Calculated properties

NH3 adsorbed on NH-precovered Ru(10-15) with 8.9 NH per nm², periodic surface cell of 1.35 square nanometres; rev-vdW-DF2; minimum adsorbate–surface N–Ru distance: 2.20 Å; longest intra-adsorbate N-H bond length: 1.03 Å